Calculated properties

When an O atom (in H5O3Si2; bonded to 2 O) of the adsorbed product of the step O-SiH2(SiH3)* + O3 → O-SiH(SiH3)(OOOH)* (earlier: Si3H8 binds at O-H and loses SiH3 as SiH4) on α-cristobalite SiO2(101) with 4.9 single silanols per nm² (coverage 0.61 per nm²) is calculated with r2SCAN ΔSCF on r2SCAN+rVV10 geometries (remark: its lab check passed, but had no case like this; the product may have lower forms; less sure, as electrons probably drifted into a level that the hole pulls down), the O 1s binding energy (referenced to the vacuum level of the adsorbate-free surface, calibrated to one measured line) is 540.44 eV, the binding energy offset of the oxygen 1s photoemission peak from the substrate's own peak is 2.47 eV and the O 1s core-level shift from the substrate line (final-state part only) is -0.63 eV.
When a surface O atom (bonded to 2 H and Hf; donating an H bond to Cl, donating an H bond to O; 1.2 Å below the adsorbate-free surface's top heavy atom) beside reacted SiMe2Cl2 (split into C2H6ClSi (on O) and Cl (on Hf)) on a-HfO2 with OH coverage of 6.7 nm⁻² (adsorbate coverage of 0.84 per nm²) is calculated with HSE06 ΔSCF on r2SCAN+rVV10 geometries (remark: its lab check passed, but had no case like this; one small patch, and a learned potential made the glass; other products may be lower), the O 1s binding energy (referenced to the vacuum level of the adsorbate-free surface, calibrated to one measured line) is 537.94 eV and the binding energy offset of the oxygen 1s photoemission peak from the substrate's own peak is 3.59 eV.